BaSiBi2 (Cmcm) by r²SCAN → volume per atom 31.5 Å³/atom
Co2Pt2Ni3 (C2/m) by PET-OMat-S (machine-learned potential) (remark: without LO-TO splitting) → maximum zone-center phonon frequency (no LO-TO splitting) 242 cm⁻¹
L12 Fe3Ga (Pm-3m) by LDA → magnetic moment 1.61 μB/atom
Al3 B1 P1 Sb3 (#160) by PBEsol → volume per atom 24.8 Å³/atom
PdGeTe3 (C2/m) by MVS → photon energy at which the absorption coefficient reaches 10 μm⁻¹ 1.545 eV, 589 nm reflectivity 45.47 %, 589 nm refractive index 3.863, k at 589 nm 2.165, 193 nm refractive index 1.773, k at 193 nm 1.851
Ca6 Cd2 N1 (#225) by HSE06 → calculated bandgap 0.00 eV
Al2 Co2 Ga2 Mn1 (#99) by LDA (VWN) → magnetic moment 0.20 μB/atom
HfCoNiSi3 (R3m) by PET-OMat-S (machine-learned potential) → G_H 54.63 GPa, Young's modulus (Voigt–Reuss–Hill average) 146.1 GPa, elastic stiffness coefficient c11 231.9 GPa, elastic stiffness coefficient c12 98.34 GPa, elastic stiffness coefficient c13 113.8 GPa, elastic stiffness coefficient c33 225.5 GPa